Relaxed structures from a DFT study of W at the coincidence interface of Mo(110) with two sheets of graphene

They can include metastable forms and reference structures, such as a clean host or a free molecule. Learned potentials proposed many of the starting structures, and made any amorphous part.

A periodic cell (C88Mo95W), relaxed in r2SCAN+rVV10 with the first 60 atoms held:
184
Lattice="1.8149 10.2666 0 -9.9819 5.1333 0 1.5356 -0.8638 19.158" pbc="T T T"
C -5.473 10.73 13.515
C -4.086 11.024 13.556
C -4.894 8.398 13.664
C -3.52 8.694 13.7
C -5.863 9.403 13.68
C -3.122 10.023 13.72
C -6.438 11.729 13.681
C -6.036 13.057 13.738
C -4.665 13.352 13.743
C -3.699 12.345 13.768
C -5.284 7.086 13.942
C -6.088 4.4 14.004
C 2.191 6.304 14.019
C -2.564 7.698 13.98
C -7.204 9.109 14.049
C -6.99 14.052 14.034
C -4.173 2.376 14.132
C -4.732 4.732 14.127
C -8.411 5.111 14.133
C -7.046 5.419 14.098
C -4.325 6.07 14.054
C -2.96 6.374 14.087
C -6.639 6.76 14.107
C -1.772 10.313 14.091
C 1.794 4.966 14.169
C 1.209 7.289 14.19
C -7.604 7.77 14.231
C -1.184 7.99 14.183
C 1.611 8.627 14.218
C -0.783 9.33 14.216
C 0.599 0.989 14.321
C -1.795 1.696 14.327
C 0.995 2.318 14.279
C -3.769 3.719 14.279
C -2.386 4.034 14.284
C 0.403 4.657 14.289
C -1.989 5.363 14.285
C -0.193 6.996 14.263
C 0.618 9.624 14.3
C -1.373 11.651 14.26
C -0.797 0.695 14.408
C -1.396 3.029 14.396
C 0.005 3.324 14.389
C -0.593 5.658 14.356
Mo -6.158 7.075 16.447
Mo 1.085 1.962 16.542
Mo -7.962 4.524 16.469
Mo -5.227 4.489 16.457
Mo -2.489 4.467 16.54
Mo -3.43 7.044 16.461
Mo 2.043 7.047 16.482
Mo -0.707 7.073 16.534
Mo -7.042 9.609 16.457
Mo -4.327 9.641 16.536
Mo -1.64 9.649 16.503
Mo 1.114 9.608 16.546
Mo -5.235 12.199 16.531
Mo -2.529 12.222 16.48
Mo -1.604 1.899 16.568
Mo 0.206 4.518 16.552
Mo -0.415 2.795 1.742
Mo -9.493 5.362 1.739
Mo -6.78 5.371 1.731
Mo -4.058 5.372 1.743
Mo -1.322 5.365 1.75
Mo -7.681 7.931 1.73
Mo -4.964 7.938 1.736
Mo -2.231 7.927 1.749
Mo 0.489 7.933 1.744
Mo -8.586 10.5 1.738
Mo -5.871 10.5 1.733
Mo -3.144 10.494 1.745
Mo -0.423 10.499 1.749
Mo -6.774 13.067 1.732
Mo -4.057 13.067 1.738
Mo -3.146 2.8 1.752
Mo -1.326 1.519 3.975
Mo -7.681 4.086 3.961
Mo -4.959 4.092 3.961
Mo -2.232 4.085 3.973
Mo 0.485 4.085 3.969
Mo -8.591 6.65 3.965
Mo -3.138 6.647 3.97
Mo -5.871 6.657 3.959
Mo -0.419 6.652 3.979
Mo -6.781 9.22 3.96
Mo -4.045 9.214 3.96
Mo -1.321 9.213 3.975
Mo 1.393 9.223 3.969
Mo -7.688 11.79 3.966
Mo -4.956 11.787 3.954
Mo -2.231 11.786 3.967
Mo -5.867 10.506 6.141
Mo 0.493 0.228 6.205
Mo -3.135 2.821 6.199
Mo -0.424 2.791 6.216
Mo -6.779 5.371 6.186
Mo -4.057 5.378 6.188
Mo -1.343 5.367 6.227
W 1.371 5.364 6.197
Mo -7.703 7.925 6.189
Mo -4.955 7.933 6.157
Mo -2.231 7.93 6.216
Mo 0.488 7.943 6.23
Mo -3.118 10.514 6.173
Mo -0.401 10.507 6.21
Mo -6.778 13.075 6.165
Mo -4.033 13.086 6.174
Mo -1.331 1.517 8.325
Mo -7.687 4.119 8.349
Mo -2.231 4.076 8.34
Mo -5.867 6.649 8.325
Mo -6.766 9.202 8.309
Mo -4.075 9.258 8.308
Mo -7.646 11.763 8.34
Mo -4.954 11.83 8.297
Mo -4.932 4.08 8.355
Mo 0.483 4.107 8.417
Mo -0.409 6.643 8.424
Mo -8.61 6.673 8.401
Mo -3.142 6.676 8.402
Mo -1.343 9.231 8.396
Mo 1.382 9.195 8.403
Mo -2.215 11.768 8.374
C -5.095 10.698 10.439
C -5.901 8.07 10.465
C -4.501 8.367 10.525
C -4.102 9.694 10.539
C -2.712 10.011 10.54
C -6.499 10.405 10.454
C -4.695 12.03 10.526
C -5.694 13.034 10.495
C -7.11 4.104 10.601
C -5.707 4.397 10.646
C -5.306 5.737 10.639
C 1.119 5.958 10.636
C -6.301 6.732 10.587
C -6.898 9.071 10.554
C -7.484 11.411 10.597
C -3.3 12.341 10.603
C -7.088 12.742 10.592
C -7.698 6.436 10.725
C -3.524 7.356 10.693
C -2.154 7.66 10.716
C -8.286 8.758 10.691
C -1.745 9.002 10.699
C -2.309 11.353 10.718
C -4.718 3.412 10.769
C 0.715 4.618 10.807
C -8.097 5.098 10.757
C -3.918 6.03 10.792
C 0.159 6.974 10.759
C 0.568 8.312 10.838
C 1.93 8.619 10.828
C 1.302 2.29 10.889
C -1.198 6.642 10.862
C -0.392 9.33 10.898
C 2.331 9.939 10.992
C -3.363 3.705 11.117
C -2.963 5.033 11.094
C -1.594 5.331 11.146
C -0.972 11.646 11.116
C -0.626 4.325 11.169
C -0.005 10.641 11.184
C -0.442 0.666 11.252
C -0.044 1.999 11.254
C -2.402 2.705 11.313
C -1.015 3.001 11.369
Mo -6.164 3.217 18.648
Mo -7.049 5.78 18.642
Mo -4.332 5.792 18.639
Mo -5.224 8.354 18.643
Mo 0.213 0.649 18.71
Mo -3.447 3.213 18.682
Mo -0.7 3.218 18.722
Mo 2.047 3.226 18.674
Mo -1.609 5.786 18.702
Mo 1.134 5.793 18.677
Mo -2.512 8.339 18.672
Mo 0.205 8.346 18.684
Mo 2.923 8.355 18.674
Mo -6.143 10.931 18.653
Mo -3.434 10.904 18.665
Mo -0.723 10.904 18.69

A periodic cell (C88Mo95W), relaxed in r2SCAN+rVV10 with the first 60 atoms held:
184
Lattice="1.8149 10.2666 0 -9.9819 5.1333 0 1.5356 -0.8638 19.158" pbc="T T T"
C -5.473 10.73 13.515
C -4.086 11.024 13.556
C -4.894 8.398 13.664
C -3.52 8.694 13.7
C -5.863 9.403 13.68
C -3.122 10.023 13.72
C -6.438 11.729 13.681
C -6.036 13.057 13.738
C -4.665 13.352 13.743
C -3.699 12.345 13.768
C -5.284 7.086 13.942
C -6.088 4.4 14.004
C 2.191 6.304 14.019
C -2.564 7.698 13.98
C -7.204 9.109 14.049
C -6.99 14.052 14.034
C -4.173 2.376 14.132
C -4.732 4.732 14.127
C -8.411 5.111 14.133
C -7.046 5.419 14.098
C -4.325 6.07 14.054
C -2.96 6.374 14.087
C -6.639 6.76 14.107
C -1.772 10.313 14.091
C 1.794 4.966 14.169
C 1.209 7.289 14.19
C -7.604 7.77 14.231
C -1.184 7.99 14.183
C 1.611 8.627 14.218
C -0.783 9.33 14.216
C 0.599 0.989 14.321
C -1.795 1.696 14.327
C 0.995 2.318 14.279
C -3.769 3.719 14.279
C -2.386 4.034 14.284
C 0.403 4.657 14.289
C -1.989 5.363 14.285
C -0.193 6.996 14.263
C 0.618 9.624 14.3
C -1.373 11.651 14.26
C -0.797 0.695 14.408
C -1.396 3.029 14.396
C 0.005 3.324 14.389
C -0.593 5.658 14.356
Mo -6.158 7.075 16.447
Mo 1.085 1.962 16.542
Mo -7.962 4.524 16.469
Mo -5.227 4.489 16.457
Mo -2.489 4.467 16.54
Mo -3.43 7.044 16.461
Mo 2.043 7.047 16.482
Mo -0.707 7.073 16.534
Mo -7.042 9.609 16.457
Mo -4.327 9.641 16.536
Mo -1.64 9.649 16.503
Mo 1.114 9.608 16.546
Mo -5.235 12.199 16.531
Mo -2.529 12.222 16.48
Mo -1.604 1.899 16.568
Mo 0.206 4.518 16.552
Mo -3.146 2.803 1.75
Mo -0.415 2.797 1.743
Mo -9.494 5.363 1.739
Mo -6.782 5.372 1.731
Mo -4.059 5.372 1.743
Mo -1.323 5.367 1.749
Mo -7.681 7.932 1.729
Mo -4.966 7.938 1.733
Mo -2.233 7.928 1.748
Mo 0.487 7.934 1.744
Mo -8.587 10.501 1.739
Mo -5.872 10.5 1.733
Mo -3.145 10.496 1.742
Mo -0.424 10.5 1.748
Mo -6.776 13.067 1.734
Mo -4.058 13.068 1.738
Mo -1.327 1.52 3.974
Mo -7.683 4.088 3.96
Mo -4.961 4.094 3.96
Mo -2.233 4.086 3.974
Mo 0.483 4.087 3.969
Mo -3.139 6.647 3.969
Mo -8.592 6.652 3.965
Mo -5.874 6.658 3.958
Mo -0.421 6.653 3.978
Mo -6.784 9.22 3.958
Mo -4.047 9.216 3.959
Mo -1.323 9.214 3.975
Mo 1.391 9.223 3.969
Mo -7.689 11.792 3.966
Mo -4.958 11.787 3.954
Mo -2.232 11.789 3.965
Mo -5.871 10.506 6.141
Mo 0.491 0.23 6.204
Mo -3.138 2.821 6.199
Mo -0.426 2.79 6.214
Mo -6.781 5.375 6.185
Mo -4.059 5.379 6.187
Mo -1.343 5.366 6.226
Mo 1.367 5.365 6.197
Mo -7.707 7.928 6.189
Mo -4.958 7.936 6.156
Mo -2.231 7.928 6.215
Mo 0.488 7.941 6.231
W -3.121 10.514 6.172
Mo -0.401 10.506 6.209
Mo -6.781 13.077 6.165
Mo -4.036 13.089 6.173
Mo -1.331 1.52 8.325
Mo -7.691 4.117 8.347
Mo -2.231 4.079 8.337
Mo -5.871 6.648 8.325
Mo -6.768 9.201 8.311
Mo -4.081 9.255 8.312
Mo -7.651 11.759 8.337
Mo -4.956 11.829 8.294
Mo -4.936 4.083 8.356
Mo 0.48 4.11 8.416
Mo -0.414 6.643 8.427
Mo -8.614 6.674 8.398
Mo -3.145 6.675 8.399
Mo -1.347 9.232 8.394
Mo 1.379 9.193 8.404
Mo -2.216 11.772 8.375
C -5.097 10.683 10.436
C -5.902 8.055 10.471
C -4.503 8.352 10.53
C -4.104 9.679 10.543
C -2.715 9.996 10.542
C -6.5 10.389 10.455
C -4.697 12.015 10.523
C -5.695 13.018 10.487
C -7.111 4.088 10.597
C -5.708 4.382 10.645
C -5.307 5.722 10.637
C 1.116 5.943 10.635
C -6.302 6.717 10.588
C -6.9 9.056 10.557
C -7.486 11.396 10.593
C -3.302 12.326 10.606
C -7.091 12.727 10.585
C -7.699 6.421 10.723
C -3.526 7.34 10.696
C -2.156 7.645 10.717
C -8.288 8.743 10.69
C -1.747 8.987 10.698
C -2.311 11.338 10.721
C -4.719 3.397 10.77
C 0.713 4.603 10.804
C -8.098 5.083 10.754
C -3.92 6.014 10.793
C 0.157 6.959 10.759
C 0.566 8.297 10.837
C 1.928 8.604 10.824
C 1.3 2.274 10.887
C -1.2 6.627 10.864
C -0.394 9.315 10.896
C 2.329 9.924 10.987
C -3.365 3.689 11.12
C -2.965 5.017 11.095
C -1.596 5.316 11.145
C -0.974 11.631 11.119
C -0.443 0.65 11.249
C -0.628 4.309 11.166
C -0.007 10.626 11.185
C -0.045 1.983 11.252
C -2.404 2.689 11.316
C -1.017 2.986 11.367
Mo -6.164 3.217 18.648
Mo -7.05 5.78 18.642
Mo -4.332 5.792 18.638
Mo -5.224 8.355 18.642
Mo 0.212 0.649 18.71
Mo -3.448 3.213 18.681
Mo -0.7 3.219 18.721
Mo 2.047 3.226 18.674
Mo -1.609 5.787 18.701
Mo 1.134 5.793 18.677
Mo -2.513 8.34 18.672
Mo 0.205 8.347 18.684
Mo 2.922 8.356 18.674
Mo -6.144 10.931 18.653
Mo -3.435 10.905 18.665
Mo -0.723 10.905 18.689

A periodic cell (C88Mo95W), relaxed in r2SCAN+rVV10 with the first 60 atoms held:
184
Lattice="1.8149 10.2666 0 -9.9819 5.1333 0 1.5356 -0.8638 19.158" pbc="T T T"
C -5.473 10.73 13.515
C -4.086 11.024 13.556
C -4.894 8.398 13.664
C -3.52 8.694 13.7
C -5.863 9.403 13.68
C -3.122 10.023 13.72
C -6.438 11.729 13.681
C -6.036 13.057 13.738
C -4.665 13.352 13.743
C -3.699 12.345 13.768
C -5.284 7.086 13.942
C -6.088 4.4 14.004
C 2.191 6.304 14.019
C -2.564 7.698 13.98
C -7.204 9.109 14.049
C -6.99 14.052 14.034
C -4.173 2.376 14.132
C -4.732 4.732 14.127
C -8.411 5.111 14.133
C -7.046 5.419 14.098
C -4.325 6.07 14.054
C -2.96 6.374 14.087
C -6.639 6.76 14.107
C -1.772 10.313 14.091
C 1.794 4.966 14.169
C 1.209 7.289 14.19
C -7.604 7.77 14.231
C -1.184 7.99 14.183
C 1.611 8.627 14.218
C -0.783 9.33 14.216
C 0.599 0.989 14.321
C -1.795 1.696 14.327
C 0.995 2.318 14.279
C -3.769 3.719 14.279
C -2.386 4.034 14.284
C 0.403 4.657 14.289
C -1.989 5.363 14.285
C -0.193 6.996 14.263
C 0.618 9.624 14.3
C -1.373 11.651 14.26
C -0.797 0.695 14.408
C -1.396 3.029 14.396
C 0.005 3.324 14.389
C -0.593 5.658 14.356
Mo -6.158 7.075 16.447
Mo 1.085 1.962 16.542
Mo -7.962 4.524 16.469
Mo -5.227 4.489 16.457
Mo -2.489 4.467 16.54
Mo -3.43 7.044 16.461
Mo 2.043 7.047 16.482
Mo -0.707 7.073 16.534
Mo -7.042 9.609 16.457
Mo -4.327 9.641 16.536
Mo -1.64 9.649 16.503
Mo 1.114 9.608 16.546
Mo -5.235 12.199 16.531
Mo -2.529 12.222 16.48
Mo -1.604 1.899 16.568
Mo 0.206 4.518 16.552
Mo -0.414 2.796 1.743
Mo -9.493 5.363 1.739
Mo -6.779 5.373 1.73
Mo -4.058 5.372 1.743
Mo -1.321 5.366 1.749
Mo -7.68 7.932 1.729
Mo -4.963 7.939 1.735
Mo -2.231 7.928 1.748
Mo 0.489 7.933 1.744
Mo -8.586 10.5 1.738
Mo -5.87 10.501 1.733
Mo -3.143 10.496 1.745
Mo -0.422 10.499 1.749
Mo -6.774 13.067 1.732
Mo -4.056 13.068 1.738
Mo -3.145 2.801 1.752
Mo -1.326 1.52 3.975
Mo -7.679 4.088 3.959
Mo -4.957 4.093 3.961
Mo -2.23 4.085 3.974
Mo 0.486 4.086 3.97
Mo -3.137 6.649 3.97
Mo -8.59 6.653 3.965
Mo -5.871 6.658 3.959
Mo -0.42 6.652 3.977
Mo -6.78 9.219 3.959
Mo -4.044 9.215 3.96
Mo -1.319 9.214 3.975
Mo 1.395 9.222 3.971
Mo -7.687 11.791 3.965
Mo -4.957 11.787 3.954
Mo -2.23 11.787 3.966
Mo -5.866 10.505 6.141
Mo 0.492 0.232 6.204
Mo -3.133 2.822 6.2
Mo -0.424 2.793 6.215
Mo -6.779 5.372 6.186
Mo -4.055 5.378 6.188
Mo -1.34 5.368 6.227
Mo 1.372 5.367 6.198
Mo -7.704 7.927 6.189
Mo -4.956 7.934 6.157
Mo -2.23 7.929 6.216
Mo 0.489 7.941 6.23
Mo -3.115 10.513 6.173
Mo -0.401 10.508 6.209
W -6.774 13.076 6.165
Mo -4.031 13.087 6.174
Mo -1.33 1.518 8.326
Mo -2.228 4.078 8.339
Mo -5.867 6.649 8.325
Mo -6.764 9.201 8.311
Mo -4.075 9.26 8.308
Mo -7.648 11.756 8.34
Mo -4.954 11.83 8.293
Mo -7.686 4.118 8.351
Mo -4.932 4.082 8.357
Mo 0.482 4.109 8.416
Mo -0.41 6.642 8.428
Mo -8.61 6.676 8.399
Mo -3.143 6.678 8.399
Mo -1.342 9.23 8.397
Mo 1.383 9.194 8.395
Mo -2.213 11.769 8.375
C -5.093 10.683 10.434
C -5.898 8.055 10.469
C -4.499 8.352 10.525
C -4.1 9.679 10.539
C -2.71 9.997 10.541
C -6.497 10.39 10.453
C -4.693 12.015 10.522
C -5.692 13.019 10.493
C -7.108 4.089 10.605
C -5.704 4.382 10.647
C -5.303 5.722 10.639
C 1.12 5.944 10.637
C -6.298 6.717 10.588
C -6.896 9.056 10.556
C -7.482 11.397 10.596
C -3.298 12.326 10.605
C -7.087 12.728 10.589
C -7.696 6.421 10.726
C -3.522 7.34 10.696
C -2.152 7.646 10.717
C -8.284 8.743 10.689
C -1.743 8.988 10.7
C -2.307 11.338 10.719
C -4.715 3.397 10.771
C 0.717 4.603 10.805
C -8.094 5.083 10.761
C -3.916 6.015 10.796
C 0.161 6.96 10.761
C 0.57 8.297 10.841
C 1.932 8.605 10.828
C 1.304 2.275 10.888
C -1.196 6.628 10.865
C -0.39 9.315 10.9
C 2.333 9.924 10.994
C -3.361 3.69 11.121
C -2.961 5.018 11.098
C -1.592 5.316 11.146
C -0.969 11.632 11.118
C -0.624 4.309 11.166
C -0.003 10.627 11.186
C -0.439 0.651 11.252
C -0.041 1.984 11.253
C -2.4 2.69 11.316
C -1.013 2.986 11.368
Mo -6.163 3.217 18.648
Mo -7.049 5.78 18.642
Mo -4.331 5.792 18.638
Mo -5.223 8.355 18.642
Mo 0.213 0.649 18.71
Mo -3.447 3.213 18.681
Mo -0.699 3.219 18.722
Mo 2.048 3.226 18.674
Mo -1.609 5.786 18.702
Mo 1.134 5.793 18.677
Mo -2.512 8.34 18.672
Mo 0.206 8.347 18.684
Mo 2.923 8.356 18.674
Mo -6.143 10.931 18.653
Mo -3.434 10.905 18.665
Mo -0.722 10.905 18.69

A periodic cell (C88Mo95W), relaxed in r2SCAN+rVV10 with the first 60 atoms held:
184
Lattice="1.8149 10.2666 0 -9.9819 5.1333 0 1.5356 -0.8638 19.158" pbc="T T T"
C -5.473 10.73 13.515
C -4.086 11.024 13.556
C -4.894 8.398 13.664
C -3.52 8.694 13.7
C -5.863 9.403 13.68
C -3.122 10.023 13.72
C -6.438 11.729 13.681
C -6.036 13.057 13.738
C -4.665 13.352 13.743
C -3.699 12.345 13.768
C -5.284 7.086 13.942
C -6.088 4.4 14.004
C 2.191 6.304 14.019
C -2.564 7.698 13.98
C -7.204 9.109 14.049
C -6.99 14.052 14.034
C -4.173 2.376 14.132
C -4.732 4.732 14.127
C -8.411 5.111 14.133
C -7.046 5.419 14.098
C -4.325 6.07 14.054
C -2.96 6.374 14.087
C -6.639 6.76 14.107
C -1.772 10.313 14.091
C 1.794 4.966 14.169
C 1.209 7.289 14.19
C -7.604 7.77 14.231
C -1.184 7.99 14.183
C 1.611 8.627 14.218
C -0.783 9.33 14.216
C 0.599 0.989 14.321
C -1.795 1.696 14.327
C 0.995 2.318 14.279
C -3.769 3.719 14.279
C -2.386 4.034 14.284
C 0.403 4.657 14.289
C -1.989 5.363 14.285
C -0.193 6.996 14.263
C 0.618 9.624 14.3
C -1.373 11.651 14.26
C -0.797 0.695 14.408
C -1.396 3.029 14.396
C 0.005 3.324 14.389
C -0.593 5.658 14.356
Mo -6.158 7.075 16.447
Mo 1.085 1.962 16.542
Mo -7.962 4.524 16.469
Mo -5.227 4.489 16.457
Mo -2.489 4.467 16.54
Mo -3.43 7.044 16.461
Mo 2.043 7.047 16.482
Mo -0.707 7.073 16.534
Mo -7.042 9.609 16.457
Mo -4.327 9.641 16.536
Mo -1.64 9.649 16.503
Mo 1.114 9.608 16.546
Mo -5.235 12.199 16.531
Mo -2.529 12.222 16.48
Mo -1.604 1.899 16.568
Mo 0.206 4.518 16.552
Mo -0.415 2.795 1.743
Mo -9.494 5.361 1.739
Mo -6.781 5.37 1.73
Mo -4.059 5.371 1.743
Mo -1.323 5.365 1.748
Mo -7.681 7.929 1.727
Mo -4.965 7.937 1.734
Mo -2.233 7.927 1.748
Mo 0.488 7.932 1.744
Mo -8.587 10.499 1.739
Mo -5.872 10.499 1.73
Mo -3.144 10.494 1.744
Mo -0.424 10.498 1.748
Mo -6.776 13.065 1.733
Mo -4.057 13.067 1.736
Mo -3.147 2.8 1.751
Mo -1.327 1.517 3.974
Mo -7.682 4.087 3.959
Mo -4.96 4.09 3.961
Mo -2.232 4.085 3.973
Mo 0.483 4.083 3.968
Mo -3.138 6.646 3.969
Mo -8.592 6.65 3.965
Mo -5.873 6.654 3.957
Mo -0.421 6.651 3.977
Mo -6.782 9.217 3.956
Mo -4.047 9.214 3.96
Mo -1.321 9.211 3.974
Mo 1.391 9.222 3.969
Mo -7.688 11.789 3.966
Mo -4.958 11.786 3.951
Mo -2.231 11.786 3.965
W -5.869 10.504 6.14
Mo 0.492 0.229 6.204
Mo -3.135 2.818 6.197
Mo -0.425 2.789 6.214
Mo -6.78 5.371 6.185
Mo -4.058 5.375 6.188
Mo -1.343 5.365 6.226
Mo 1.367 5.363 6.195
Mo -7.704 7.926 6.189
Mo -4.958 7.931 6.156
Mo -2.231 7.926 6.215
Mo 0.486 7.941 6.23
Mo -3.12 10.512 6.172
Mo -0.402 10.504 6.21
Mo -6.779 13.075 6.163
Mo -4.036 13.084 6.174
Mo -1.333 1.514 8.325
Mo -7.689 4.117 8.348
Mo -2.231 4.076 8.335
Mo -5.869 6.647 8.325
Mo -6.77 9.199 8.312
Mo -4.078 9.255 8.303
Mo -7.65 11.756 8.331
Mo -4.956 11.83 8.298
Mo -4.933 4.079 8.354
Mo 0.479 4.106 8.417
Mo -0.411 6.642 8.426
Mo -8.612 6.671 8.399
Mo -3.142 6.675 8.401
Mo -1.346 9.231 8.396
Mo 1.383 9.189 8.402
Mo -2.218 11.768 8.375
C -5.108 10.705 10.44
C -5.913 8.077 10.472
C -4.514 8.374 10.528
C -4.114 9.7 10.537
C -2.725 10.017 10.537
C -6.511 10.411 10.451
C -4.708 12.036 10.529
C -5.706 13.04 10.49
C -7.123 4.11 10.598
C -5.719 4.404 10.646
C -5.319 5.744 10.645
C 1.105 5.964 10.629
C -6.314 6.738 10.59
C -6.91 9.077 10.559
C -7.497 11.418 10.586
C -3.312 12.348 10.601
C -7.102 12.75 10.58
C -7.711 6.443 10.727
C -3.537 7.362 10.698
C -2.167 7.667 10.723
C -8.299 8.765 10.699
C -1.759 9.008 10.698
C -2.322 11.359 10.715
C -4.73 3.419 10.769
C 0.702 4.624 10.808
C -8.11 5.105 10.754
C -3.931 6.037 10.801
C 0.145 6.98 10.753
C 0.554 8.318 10.824
C 1.917 8.626 10.816
C 1.29 2.297 10.896
C -1.212 6.648 10.866
C -0.405 9.337 10.889
C 2.318 9.946 10.985
C -3.377 3.711 11.121
C -2.977 5.04 11.103
C -0.984 11.653 11.114
C -0.455 0.672 11.247
C -0.639 4.331 11.173
C -1.607 5.338 11.152
C -0.017 10.648 11.177
C -0.056 2.006 11.258
C -2.415 2.711 11.316
C -1.028 3.008 11.373
Mo -6.164 3.216 18.648
Mo -7.05 5.779 18.642
Mo -4.332 5.791 18.638
Mo -5.224 8.354 18.642
Mo 0.212 0.649 18.71
Mo -3.447 3.212 18.681
Mo -0.7 3.218 18.722
Mo 2.047 3.226 18.674
Mo -1.609 5.786 18.701
Mo 1.134 5.792 18.677
Mo -2.513 8.339 18.672
Mo 0.205 8.346 18.684
Mo 2.922 8.354 18.673
Mo -6.144 10.93 18.652
Mo -3.434 10.904 18.664
Mo -0.723 10.904 18.689

A slab (C88Mo95W), relaxed in r2SCAN+rVV10 with the first 60 atoms held:
184
Lattice="1.8149 10.2666 0 -9.9819 5.1333 0 0 0 30.06" pbc="T T F"
C -5.473 10.73 9.573
C -4.086 11.024 9.614
C -4.894 8.398 9.722
C -5.863 9.403 9.737
C -6.438 11.729 9.739
C -3.52 8.694 9.757
C -3.122 10.023 9.778
C -3.699 12.345 9.825
C -6.036 13.057 9.795
C -4.665 13.352 9.801
C -5.284 7.086 10
C -2.564 7.698 10.038
C -6.088 4.4 10.061
C -4.325 6.07 10.112
C -2.96 6.374 10.145
C -7.204 9.109 10.107
C -1.772 10.313 10.148
C -7.791 11.437 10.077
C -6.99 14.052 10.092
C -4.173 2.376 10.19
C -4.732 4.732 10.185
C -8.411 5.111 10.191
C -7.046 5.419 10.156
C -6.639 6.76 10.165
C 1.209 7.289 10.248
C -1.184 7.99 10.241
C -8.188 10.099 10.226
C -3.769 3.719 10.337
C -2.386 4.034 10.342
C 0.403 4.657 10.347
C -1.989 5.363 10.343
C -0.193 6.996 10.321
C -8.987 7.451 10.337
C -7.604 7.77 10.289
C -0.783 9.33 10.274
C -1.373 11.651 10.318
C -8.371 13.76 10.276
C -1.795 1.696 10.385
C 0.005 3.324 10.447
C -0.593 5.658 10.414
C -9.383 6.122 10.379
C 0.618 9.624 10.358
C -0.797 0.695 10.466
C -1.396 3.029 10.454
Mo -7.962 4.524 12.526
Mo -5.227 4.489 12.514
Mo -3.43 7.044 12.519
Mo -6.158 7.075 12.505
Mo -7.042 9.609 12.515
Mo -7.939 12.18 12.54
Mo -2.529 12.222 12.537
Mo -1.604 1.899 12.626
Mo -2.489 4.467 12.597
Mo 0.206 4.518 12.61
Mo -8.897 7.095 12.6
Mo -0.707 7.073 12.592
Mo -4.327 9.641 12.594
Mo -1.64 9.649 12.56
Mo 1.114 9.608 12.603
Mo -5.235 12.199 12.588
C -4.474 9.758 6.49
C -3.099 10.066 6.542
C -5.455 10.765 6.481
C -5.051 12.096 6.535
C -4.877 8.43 6.586
C -2.122 9.06 6.617
C -6.829 10.457 6.564
C -2.698 11.394 6.635
C -7.807 11.464 6.625
C -3.678 12.4 6.629
C -7.404 12.794 6.638
C -6.03 13.1 6.624
C 0.805 6.024 6.742
C -0.174 7.031 6.739
C -3.898 7.425 6.68
C -2.524 7.73 6.67
C -6.248 8.126 6.691
C 0.228 8.36 6.724
C -7.229 9.132 6.689
C -0.751 9.367 6.716
C -8.381 13.799 6.74
C -5.095 3.457 6.778
C -7.445 4.158 6.757
C -6.073 4.464 6.801
C -5.671 5.793 6.83
C -4.298 6.101 6.811
C -1.547 6.726 6.775
C -6.648 6.801 6.822
C -0.351 10.692 6.824
C -1.332 11.698 6.81
C -0.793 0.729 6.925
C -2.746 2.757 6.932
C -3.725 3.764 6.896
C 0.405 4.699 6.863
C -3.322 5.095 6.897
C -8.422 5.163 6.861
C -1.948 5.401 6.894
C -8.019 6.493 6.904
C -8.596 8.827 6.854
C -7.981 15.124 6.853
C -0.391 2.059 6.996
C -1.372 3.065 7.002
C -0.968 4.395 6.956
C -8.998 7.5 6.951
Mo -6.163 3.214 14.707
Mo -3.447 3.212 14.74
Mo -7.05 5.778 14.701
Mo -4.333 5.789 14.697
Mo -2.513 8.336 14.733
Mo 0.204 8.344 14.741
Mo -7.935 8.355 14.732
Mo -5.224 8.353 14.702
Mo -8.848 10.924 14.735
Mo -6.142 10.929 14.714
Mo -3.435 10.903 14.724
Mo -0.724 10.903 14.747
Mo -7.059 13.488 14.734
Mo -0.7 3.216 14.78
Mo -9.772 5.779 14.768
Mo -1.611 5.783 14.76
Mo -1.617 1.932 16.973
Mo -7.955 4.495 16.956
Mo -5.245 4.502 16.955
Mo -2.526 4.503 16.963
Mo 0.213 4.497 16.968
Mo -8.859 7.061 16.963
Mo -6.141 7.063 16.954
Mo -3.431 7.068 16.956
Mo -0.698 7.061 16.969
Mo -7.048 9.631 16.96
Mo -4.335 9.632 16.953
Mo -1.614 9.628 16.967
Mo 1.109 9.633 16.971
Mo -7.958 12.2 16.963
Mo -5.238 12.197 16.955
Mo -2.525 12.2 16.964
Mo -6.148 3.218 19.192
Mo -3.429 3.215 19.193
Mo -0.702 3.215 19.19
Mo -9.775 5.782 19.191
Mo -7.053 5.782 19.192
Mo -4.333 5.782 19.191
Mo -1.612 5.781 19.19
Mo -7.957 8.347 19.192
Mo -5.238 8.346 19.191
Mo -2.52 8.349 19.19
Mo 0.205 8.348 19.197
Mo -8.867 10.913 19.195
Mo -6.144 10.914 19.191
Mo -3.428 10.915 19.191
Mo -0.706 10.915 19.198
Mo -7.052 13.481 19.189
Mo -1.609 1.932 21.426
Mo -7.962 4.499 21.428
Mo -5.24 4.498 21.426
Mo -2.518 4.497 21.426
Mo 0.206 4.5 21.427
Mo -8.869 7.066 21.426
Mo -6.146 7.063 21.425
Mo -3.426 7.063 21.426
Mo -0.705 7.065 21.427
Mo -7.053 9.627 21.426
Mo -4.331 9.63 21.426
Mo -1.611 9.633 21.429
Mo 1.114 9.632 21.428
W -7.961 12.197 21.425
Mo -5.239 12.2 21.425
Mo -2.518 12.2 21.427
Mo -6.146 3.215 23.557
Mo -3.426 3.214 23.554
Mo -0.703 3.213 23.555
Mo -9.778 5.783 23.555
Mo -7.055 5.781 23.555
Mo -4.331 5.784 23.555
Mo -1.612 5.781 23.555
Mo -7.96 8.345 23.554
Mo -5.237 8.349 23.558
Mo -2.518 8.349 23.558
Mo 0.208 8.346 23.552
Mo -8.87 10.912 23.561
Mo -6.148 10.916 23.552
Mo -3.428 10.915 23.558
Mo -0.705 10.914 23.556
Mo -7.052 13.481 23.563
